{"compound": "TiTeSe4", "space_group": "C2/m", "method": "r2SCAN+rVV10", "B/G": 1.49, "longitudinal elastic wave velocity (vl) [km s⁻¹]": 3.41, "transverse elastic wave velocity vt [km s⁻¹]": 2.03, "average sound velocity [km s⁻¹]": 2.25, "T_Debye [K]": 228, "lower limit of lattice thermal conductivity [W/(m K)]": 0.48}
{"compound": "Cu3PdMg4", "space_group": "P4/mmm", "method": "r²SCAN", "interband imaginary permittivity ε″ at 3 eV": 5.8, "interband imaginary permittivity ε″ at 5 eV": 3.8}
{"compound": "Fe2GeO4", "space_group": "I41/a", "method": "r2SCAN+U", "magnetic moment [μ_B/atom]": 0.00}
{"compound": "La3Pt2Ag2Ge4", "space_group": "Immm", "method": "r²SCAN", "theoretical bandgap energy [eV]": 0.00}